Calculated properties

- ZrRuSi in P-62m: DFT (r2SCAN) ρ 7.68 g/cm^3, decomposition energy ΔEd (compound minus competing phases) 10 meV per atom, atomization energy per atom 6.54 eV/atom, N(EF) 0.43 per eV per atom
- AgBiS2 in C2/c: DFT (r2SCAN) ρ 6.77 g/cm^3, atomization energy per atom 3.08 eV/atom [experiment: AgBiS2 (matildite, P-3m1): density 6.9 g/cm³]
- monoclinic Na2ZnO2 in #14: DFT (r2SCAN) ρ 3.68 g/cm^3, decomposition energy ΔEd (compound minus competing phases) -4 meV per atom, atomization energy per atom 3.40 eV/atom
- rhombohedral Th3P2N2 in #166: DFT (r2SCAN) ρ 8.61 g/cm^3, decomposition energy ΔEd (compound minus competing phases) -83 meV per atom, atomization energy per atom 6.74 eV/atom
- monoclinic ordered BiI0.5Br0.5 in #12: r2SCAN+rVV10 ρ 7.10 g/cm^3, decomposition energy ΔEd (compound minus competing phases) 8 meV per atom, atomization energy per atom 2.44 eV/atom
- rhombohedral NaYTe2 in #166: r2SCAN+rVV10 ρ 4.89 g/cm^3, decomposition energy ΔEd (compound minus competing phases) -110 meV per atom, atomization energy per atom 4.20 eV/atom
- rhombohedral thallium bismuth telluride in #166: r2SCAN+rVV10 ρ 8.00 g/cm^3, decomposition energy ΔEd (compound minus competing phases) -36 meV per atom, atomization energy per atom 2.82 eV/atom [experiment: density 8.15 g/cm³ (X-ray density)]
- orthorhombic Sr2Cd2Zn in #71: DFT (r2SCAN) ρ 5.20 g/cm^3, decomposition energy ΔEd (compound minus competing phases) 57 meV per atom, atomization energy per atom 1.71 eV/atom, N(EF) 0.62 per eV per atom
- monoclinic BaSrNCl in #11: r2SCAN+rVV10 ρ 4.58 g/cm^3, decomposition energy ΔEd (compound minus competing phases) 10 meV per atom, atomization energy per atom 4.27 eV/atom
- tetragonal RbAsN2 in #122: DFT (r2SCAN) ρ 5.04 g/cm^3, decomposition energy ΔEd (compound minus competing phases) 370 meV per atom, atomization energy per atom 3.22 eV/atom
- tetragonal BaMg2V2O8 in #142: DFT (r2SCAN) ρ 4.24 g/cm^3, decomposition energy ΔEd (compound minus competing phases) -22 meV per atom, atomization energy per atom 5.85 eV/atom
- hexagonal Nb5Ga4 in #193: DFT (r2SCAN) ρ 8.28 g/cm^3, decomposition energy ΔEd (compound minus competing phases) 16 meV per atom, atomization energy per atom 5.26 eV/atom, N(EF) 0.37 per eV per atom
- M-fergusonite lutetium niobate: DFT (r2SCAN) ρ 7.75 g/cm^3, decomposition energy ΔEd (compound minus competing phases) -105 meV per atom, atomization energy per atom 7.11 eV/atom
- hexagonal silver iodide in #186: r2SCAN+rVV10 ρ 6.13 g/cm^3, decomposition energy ΔEd (compound minus competing phases) -96 meV per atom, atomization energy per atom 2.58 eV/atom [experiment: AgI (iodyrite, P63mc): density 5.7 g/cm³ (calculated from X-ray cell); AgI (phase not stated): cohesive energy 2.3 eV per atom]
- orthorhombic NiSi4P3 in #31: DFT (r2SCAN) ρ 3.06 g/cm^3, decomposition energy ΔEd (compound minus competing phases) 51 meV per atom, atomization energy per atom 4.40 eV/atom, N(EF) 0.22 per eV per atom
- tetragonal lithium hydrosulfide in #129: DFT (r2SCAN) ρ 1.29 g/cm^3, decomposition energy ΔEd (compound minus competing phases) 31 meV per atom, atomization energy per atom 3.13 eV/atom [experiment: LiHS (P42/mmc): density 1.38 g/cm³]
- orthorhombic Li3Pd3InGa2Ge3 in #55: DFT (r2SCAN) ρ 6.91 g/cm^3, decomposition energy ΔEd (compound minus competing phases) 61 meV per atom, atomization energy per atom 3.50 eV/atom, N(EF) 0.29 per eV per atom
- monoclinic ordered Rb1.25Na0.75Te in #6: r2SCAN+rVV10 ρ 3.67 g/cm^3, decomposition energy ΔEd (compound minus competing phases) 16 meV per atom, atomization energy per atom 2.65 eV/atom
- trigonal LiCo2AuO4 in #164: r2SCAN+U ρ 8.46 g/cm^3, decomposition energy ΔEd (compound minus competing phases) 5 meV per atom
- monoclinic Sc3Ga5O12 in #7: DFT (r2SCAN) ρ 5.06 g/cm^3, decomposition energy ΔEd (compound minus competing phases) 22 meV per atom, atomization energy per atom 5.75 eV/atom
- trigonal Li7TiSi in #156: DFT (r2SCAN) ρ 1.33 g/cm^3, decomposition energy ΔEd (compound minus competing phases) 160 meV per atom, atomization energy per atom 2.30 eV/atom, N(EF) 0.24 per eV per atom
- tetragonal SrCuGe3 in #107: DFT-PBEsol ρ 6.28 g/cm^3, N(EF) 0.24 per eV per atom
- Ba2AuO3 in C2/m: DFT (r2SCAN) ρ 7.66 g/cm^3, atomization energy per atom 4.74 eV/atom
- triclinic Li3MnBr5 in #1: r2SCAN+U ρ 3.14 g/cm^3, decomposition energy ΔEd (compound minus competing phases) 40 meV per atom